DFT results

the yttrium aluminum silicide YAlSi2 (P-3m1) was studied in PET-OMat-S (machine-learned potential) (remark: without LO-TO splitting), where its maximum zone-center phonon frequency (no LO-TO splitting) equals 382 cm⁻¹.
Within MACE-MPA-0 (machine-learned potential), BaAu2O2 (I41/amd) (remark: without LO-TO splitting) is found to have a maximum zone-center phonon frequency (no LO-TO splitting) of 498 cm⁻¹.
C18H16N2O4 (P-1) (P = 1.5 GPa) was studied in rVV10 (remark: without LO-TO splitting), where its maximum zone-center phonon frequency (no LO-TO splitting) equals 3141 cm⁻¹.
Zr2C3 (Cmcm) was studied in PET-MAD-S 1.6 (machine-learned potential) (remark: without LO-TO splitting), where its maximum zone-center phonon frequency (no LO-TO splitting) equals 1136 cm⁻¹.
Pb2Zn2SSe3 (P3m1) was studied in PET-OMAD-S (machine-learned potential) (remark: without LO-TO splitting), where its maximum zone-center phonon frequency (no LO-TO splitting) equals 253 cm⁻¹.
Within DFT-PBEsol, CsRbBrI (P4/mmm) (-2% uniaxial deformation along [100]) (remark: without LO-TO splitting) is found to have a maximum zone-center phonon frequency (no LO-TO splitting) of 88 cm⁻¹.
the hafnium zirconium nitride Hf3Zr2N5 (C2/m) was studied in PET-OMAD-S (machine-learned potential) (remark: without LO-TO splitting), where its maximum zone-center phonon frequency (no LO-TO splitting) equals 555 cm⁻¹.
PdNi3Au3In5 intermetallic (P3m1) was studied in PET-OMat-S (machine-learned potential) (remark: without LO-TO splitting), where its maximum zone-center phonon frequency (no LO-TO splitting) equals 233 cm⁻¹.
Within DFT-HSE06, SrMoTeO6 (P312) (remark: without LO-TO splitting) is found to have a maximum zone-center phonon frequency (no LO-TO splitting) of 727 cm⁻¹.
AgAlTe2 (silver aluminum telluride) (Amm2) was studied in MACE-MPA-0 (machine-learned potential) (remark: without LO-TO splitting), where its maximum zone-center phonon frequency (no LO-TO splitting) equals 304 cm⁻¹.
Within MACE-MPA-0 (machine-learned potential), Ta3Rh3Cu4 intermetallic (P3m1) (remark: without LO-TO splitting) is found to have a maximum zone-center phonon frequency (no LO-TO splitting) of 191 cm⁻¹.
the iron aluminum germanide Fe6AlGe2 (P-62m) was studied in DFT-r2SCAN (remark: doubtful; without LO-TO splitting), where its maximum zone-center phonon frequency (no LO-TO splitting) equals 361 cm⁻¹.
La2SnN2Se2 (I4/mmm) was studied in DFT-PBEsol (remark: without LO-TO splitting), where its maximum zone-center phonon frequency (no LO-TO splitting) equals 672 cm⁻¹.
Within MACE-MPA-0 (machine-learned potential), Al4B3P3As4 (R3m) (remark: without LO-TO splitting) is found to have a maximum zone-center phonon frequency (no LO-TO splitting) of 488 cm⁻¹.
Within MACE-MPA-0 (machine-learned potential), Hf2Pt3Ni3 intermetallic (Pmmm) (remark: without LO-TO splitting) is found to have a maximum zone-center phonon frequency (no LO-TO splitting) of 198 cm⁻¹.
Within MACE-MPA-0 (machine-learned potential), the barium tantalum oxide Ba3TaO6 (C2/m) (remark: without LO-TO splitting) is found to have a maximum zone-center phonon frequency (no LO-TO splitting) of 665 cm⁻¹.